Calculated properties

Calculations on the reaction AsH3(g) → AsH2* + H* (dissociative adsorption) at the two atoms of one dimer (bare Si and bare Si) on clean Si(001)-(2×1) with one P atom in the nearest equivalent top-layer site not bonded to the reaction site (2.36 nm² cell) with transition-state theory on r²SCAN+rVV10 (remark: this method missed its lab check on barriers) yield a lg(r/s⁻¹) per free surface site, gas → TS, 1 Torr, 600 °C of 4.4, a lg(r/s⁻¹) per free surface site, gas → TS, 1 Torr, 800 °C of 4.1 and a lg(r/s⁻¹) per free surface site, gas → TS, 1 Torr, 1000 °C of 3.9.

With transition-state theory on r²SCAN+rVV10, we obtain for the reaction O-H* + PO(OMe)3 → O-PO(OMe)2* + MeOH (first ligand exchange) on α-cristobalite SiO2(101) with 4.9 single silanols per nm² (1.63 nm² cell) (remark: this method missed its lab check on barriers) a lg(r/s⁻¹) per free surface site, gas → TS, 1 Torr, 200 °C of -9.8, a lg(r/s⁻¹) per free surface site, gas → TS, 1 Torr, 300 °C of -8.3, a lg(r/s⁻¹) per free surface site, gas → TS, 1 Torr, 400 °C of -7.3, a log10(k/s⁻¹) from the adsorbed state at 100 °C of -13.4, a log10(k/s⁻¹) from the adsorbed state at 200 °C of -8.2 and a log10(k/s⁻¹) from the adsorbed state at 300 °C of -4.7.

With transition-state theory on r²SCAN+rVV10, we obtain for the reaction SiH4 → SiH3* + H* (dissociative adsorption) on TiN(100) clean surface (1.16 nm² cell) (remark: this method missed its lab check on barriers; its electronic state is in doubt) a lg(r/s⁻¹) per free surface site, gas → TS, 1 Torr, 100 °C of 1.0, a lg(r/s⁻¹) per free surface site, gas → TS, 1 Torr, 200 °C of 1.4, a lg(r/s⁻¹) per free surface site, gas → TS, 1 Torr, 300 °C of 1.7, a lg(r/s⁻¹) per free surface site, gas → TS, 1 Torr, 400 °C of 1.9, a log10(k/s⁻¹) from the adsorbed state at 100 °C of 5.7 and a log10(k/s⁻¹) from the adsorbed state at 200 °C of 7.3.

With transition-state theory on rev-vdW-DF2//r²SCAN+rVV10, we obtain for the etch step HF(g) → F (on 1 Ir) + H (on 1 Ir) (HF breaking its H-F bond) on clean Ir(111) surface (1.02 nm² cell) (remark: not checked against measurements) a log10 of the pseudo-first-order rate constant in s⁻¹ per free site, from the gas at 1 Torr and 25 °C of -2.1, a log10 of the pseudo-first-order rate constant in s⁻¹ per free site, from the gas at 1 Torr and 250 °C of 0.1, a log10 of the pseudo-first-order rate constant in s⁻¹ per free site, from the gas at 1 Torr and 600 °C of 1.4 and a log10(k/s⁻¹) from the adsorbed state at 25 °C of 4.4.